* HfO$_{4}$Zr [Pc, No. 7], ($\mathrm{Ta_{Hf}}$–$\mathrm{C_{O}}$) defect complex, polar orthorhombic phase, Hf and Zr in alternate (001) planes, charge -3, on the O site with 2 Hf at 2.13 to 2.25 Å and 2 Zr at 2.13 to 2.26 Å, atom: Ta with 1 C at 1.98 Å and 5 O at 2.11 to 2.27 Å, part of the defect: HSE06 ΔSCF on r2SCAN geometries (remark: such values missed their lab check, which had only other elements; the frozen core may make Ta's shifts 10 to 20% too large) Ta 4f XPS chemical shift vs. Ta on the Hf site (q = +1) -4.07 eV